Calculated properties

(010)-oriented TaVBC surface [Cmcm, orthorhombic] / r2SCAN (remark: on (010), O next to Ta, H to C and Ta) / kinetic barrier to dissociation of surface-bound H$_{2}$O with the r2SCAN meta-GGA 0.58 eV / r2SCAN saddle-point energy for H$_{2}$O dissociation -0.16 eV
(101)-oriented Ni$_{2}$Pt$_{9}$CuZn$_{3}$Al surface [P4/mmm, tetragonal] / r2SCAN (remark: on the NiPt5ZnAl side of (101), O next to Al, H to Pt) / kinetic barrier to dissociation of surface-bound H$_{2}$O with the r2SCAN meta-GGA 0.53 eV / r2SCAN saddle-point energy for H$_{2}$O dissociation -0.17 eV
ReB2-type RuB2 [P63/mmc], (10-10) surface / r2SCAN (remark: on (10−10), O next to B, H to Ru) / kinetic barrier to dissociation of surface-bound H$_{2}$O with the r2SCAN meta-GGA 0.36 eV / r2SCAN saddle-point energy for H$_{2}$O dissociation -0.29 eV / dissociative chemisorption energy of H$_{2}$O with fragments on neighbouring sites at the r²SCAN level -1.57 eV
HfTiPbN [P-6m2], (0001) surface / r2SCAN (remark: on the Hf side of (0001), nearest to Hf) / kinetic barrier to dissociation of surface-bound H$_{2}$O with the r2SCAN meta-GGA 0.19 eV / r2SCAN saddle-point energy for H$_{2}$O dissociation -0.69 eV